DFT results

Calculations on substitutional Co on the Pb site (Co_{Pb}) in orthorhombic lead zirconate (on the 4g site with 4 O neighbours at a mean 2.50 Å) with r²SCAN with HSE06 band edges (remark: less sure for a partly filled d or f shell; a charge may not be stable; the host's gap is unsure; this method missed its lab check) yield a transition level above valence band (-1/-2) of 3.34 eV, a transition level below conduction band (-1/-2) of 0.52 eV, a transition level above valence band (-2/-3) of 3.41 eV and a transition level below conduction band (-2/-3) of 0.44 eV.
Calculations on substitutional Cu on the Ge site (Cu_{Ge}) in rutile germanium dioxide in P42/mnm (charge 0, spin 3/2, about Cs symmetry, nucleus: O with 2 Ge at 1.82 to 1.87 Å and 1 Cu at 1.94 Å, 1.94 Å from the atom with the most spin) with PBEsol on HSE06 geometries (remark: not a gapped ground state in this method) yield an isotropic ¹⁷O hyperfine coupling a of -20.3 MHz, an axial ¹⁷O hyperfine coupling b (A∥ = a + 2b) of -6.98 MHz, a quadrupole coupling eQVzz/h of ¹⁷O of 7.60 MHz and a net spin on the atom (in its Voronoi cell) of 0.167 electrons.
With r²SCAN+rVV10, we obtain for one CO molecule in vitreous TiSi2O6 (at one cell's bottleneck, in a ring of 3 Ti, 4 Si and 7 O atoms, centred 1.93 Å from the nearest atom of the undisturbed glass, closest contact C to O 2.40 Å, at the transition state) (remark: a learned potential made the glass) a harmonic wavenumber of the guest with the glass held still (highest mode) of 2160 cm-1, a harmonic wavenumber of the guest with the glass held still (2nd highest mode) of 290 cm-1, a harmonic wavenumber of the guest with the glass held still (3rd highest mode) of 250 cm-1, a harmonic wavenumber of the guest with the glass held still (4th highest mode) of 140 cm-1 and a harmonic wavenumber of the guest with the glass held still (5th highest mode) of 90 cm-1.
Calculations on substitutional Cd on the Ti site (Cd_{Ti}) in antiferrodistortive strontium titanate (net spin 1 μB at charge -1 and 0 μB at charge -2) with HISS (remark: one charge is never the lowest (negative U); depends on the cell's size; may include a distortion of the host itself; such barriers missed their lab check, and real ones can be far lower) yield a classical capture barrier from the configuration-coordinate curves (electron capture at charge -1) of 0.35 eV.
With DFT (PBEsol), we obtain for the band of the skeletal bend at O bonded to Al, C and Ru (mixed with the rock of CH3 bonded to C; the higher in wavenumber of 2 such; one mode per cell) at the reacting site after the step AlMe2(OiPr) → AlMe(OiPr)* + Me* on bare Ru(0001) (1.0 nm² cell) (remark: such values missed their lab check in r2SCAN+rVV10; the product may have lower forms) a harmonic wavenumber of 528 cm-1.
Calculations on He migration by the interstitial mechanism in NbAl3 in I4/mmm (in the slowest direction, along [001]) with RPBE + harmonic transition-state theory on rescaled r²SCAN geometries and vibrations (remark: not checked against measurements; one hop wasn't confirmed by a DFT saddle, so a barrier may be higher; most of the impurity would be trapped at vacancies, so a measured diffusivity would be lower) yield a log10 of the diffusivity in m²/s (100 °C) of -22.1, a log10 of the diffusivity in m²/s (400 °C) of -14.6, a log10 of the diffusivity in m²/s (800 °C) of -11.2, an activation energy of diffusion (Arrhenius slope at 400 °C) of 1.24 eV and a log10 of the diffusion prefactor D0 in m²/s (400 °C) of -5.4.
Calculations on the reaction 1/2 Cl2(g) → Cl(surface) on Co(0001) + 6.3 Cl/nm² (adsorbed on the bare surface) (0.63 nm² cell) with RPBE//r²SCAN+rVV10 (remark: r2SCAN+rVV10 missed its lab check) yield a mean reaction energy (from zero up to this coverage) of -1.85 eV and a mean reaction energy (from 4.8 per nm² up to this coverage) of -1.81 eV.
With RPBE//rev-vdW-DF2, we obtain for the reaction AlCl3* → AlCl2* + Cl* on Al-terminated θ-CuAl2(001) precovered with 2.2 dmap per nm² (1.83 nm² cell, dmap: 1-dimethylamino-2-propoxide) (remark: the layer rearranges into a higher form than its reference, and a lower one may exist; the clean surface's cell may differ in width) an energy of the transition state less that on the clean surface, both relative to the gas of 1.25 eV.
Calculations on a C atom (in C3H9Si; bonded to 3 H and Si, and to Ti of the surface) of reacted SiMe3(OMe) (split into C3H9Si (on Si and Ti) and CH3O (on Ti)) on bare TiSi2 (001) substrate (C54 phase) (coverage 0.64 per nm²) with RPBE ΔSCF on r²SCAN+rVV10 geometries (remark: its lab check passed, but had no case like this; the thin slab distorts; the surface is metastable, as it has a lower form; other products may be lower) yield a core-level C 1s binding energy (from the Fermi level, calibrated to one measured line) of 284.47 eV.
With LAK on r²SCAN geometries, we obtain for an O atom (bonded to 1 In and 3 Ga; 3.23 Å from the defect) at interstitial H (charge +1; as a hydroxyl; nearest metals In at 2.6 Å, Ga at 2.6 Å, Ga at 2.7 Å, In at 2.9 Å and In at 2.9 Å) in a-In-Ga-O (cation ratio In:Ga = 3:1) (remark: such values missed their lab check; a learned potential made the glass; the sign means little, as η is near 1) a quadrupole coupling C_Q of ¹⁷O of -2.04 MHz.
Calculations on the Al-H pair (Al_{Si}–H_{i}) in zircon (ZrSiO4) (charge 0, C1 symmetry, local vibrational mode: the 3rd highest of 4, a bend or wag of H across its bond to O, in a phonon gap) with HSE06 at r²SCAN's lattice (remark: its lab check passed, but had no case like this) yield a harmonic wavenumber of 784 cm-1.
With RPBE on r²SCAN geometries, we obtain for one impact of a neutral 25 eV Ar atom on hydroxylated monoclinic HfO2(-111), with 2.3 terminal OH and 2.3 bridging OH per nm², after adding 6.1 HF per nm² (incident along the normal, aimed at a point 0.1 Å from the highest Hf atom, on a line that passes 1.56 Å from H 0.9 Å above the top and 1.62 Å from H 0.8 Å above the top, slab at 0 K, at the moment of the greatest force on the projectile) (remark: not checked against measurements; one trajectory, not a mean) a potential energy (relative to the slab at rest and the projectile far away) of 9.81 eV.